Simulation summary

[HSE06] rock-salt SrO [Fm-3m]: total magnetic moment per atom = 0.0 Bohr magnetons per atom